With PET-OMat corrected by r2SCAN, by classical dynamics, we obtain for CdUO4 [R-3m] (element: O, temperature: 1200, vacancies: 2) (remark: the mean slope of a curved Arrhenius plot) an activation energy of O's diffusion with 2% of its sites empty, in dynamics under a potential corrected by DFT of 0.58 eV.